Computed values

Mg₂SnGe₂O₈ in #12; evGW0@r²SCAN; calculated band-gap energy 5.5 eV
GdAg2In in P4/mmm, P4/mmm order with 33% unlike pairs; DFT-PBEsol; calculated band-gap energy 0.0 eV